DFT results

According to revPBE, corundum-type indium(III) oxide (R-3c, #167) has an energy relative to the Ia-3 phase of 36.60 meV/atom.